r²SCAN predicts that Rb2MnBr5 in P4/mmm has an E$_{f}$ of -1.51 eV atom⁻¹.
r2SCAN+rVV10 predicts that the rubidium platinum scandium sulfide Rb$_{3}$Pt$_{2}$Sc$_{3}$S$_{10}$ in Cm has a density of 4.05 g cm⁻³, a formation energy ΔE$_{cp}$ relative to the most competing phases of 29 meV/atom and an energy of cohesion of 4.70 eV atom⁻¹.